Calculations on monoclinic Zn8AuPd3 (space group C2/m) with r²SCAN yield a σ_abs/V for a small spherical nanoparticle in water at λ = 400–700 nm of 22 μm²/μm³ and a σ_abs/V for a small spherical nanoparticle in water at λ = 700–1350 nm of 4.6 μm²/μm³.
Calculations on rhombohedral SnRh3La2 (space group R-3m) with r²SCAN yield an average volume per atom of 20.5 Å^3/atom.
Calculations on triclinic TiMn3MgO8 (space group P1) with r2SCAN+U yield a magnetic moment per atom of 0.00 μ_B/atom.
Calculations on orthorhombic Pd2BaGe3 (space group Cmcm) with r²SCAN yield a CIELAB lightness L* of 77, a CIELAB a* (+ red, − green) of 1, a colour coordinate b* of 6 and a C* (CIELAB color) of 6.